Computed values

PBEsol predicts that a (100)-oriented film of Na4InBr5 (t_film ≈ 14 Å, surface ∥ parent {310}_cubic) has an a of 6.119 Å, a b-axis lattice constant of 9.580 Å, an average nearest-neighbor distance ⟨d_NN⟩ of 2.910 Å and a distance between the outermost atomic planes of 13.11 Å. r2SCAN gives Pb incorporated on the Ge sublattice (Pb_Ge) (next to 6 Pd and 3 Sc) in trigonal ScPdGe in P31m (1 out of 9) an a of 6.772 Å, a unit-cell edge length c of 3.987 Å, a mean dopant-site bond length (CN = 9) of 2.835 Å and a ΔV_atom/V_atom of 2.685 %. r2SCAN gives vanadium incorporated on the Ta sublattice (12-fold site) in orthorhombic Ta3B4 in Immm (1 out of 15) an a of 3.123 Å, a b-axis lattice constant of 3.275 Å, a unit-cell edge length c of 13.98 Å, a mean dopant-site bond length (CN = 12) of 2.424 Å and a ΔV_atom/V_atom of -0.885 %. r2SCAN gives cubic PdAgZnIn in F-43m an a of 6.435 Å.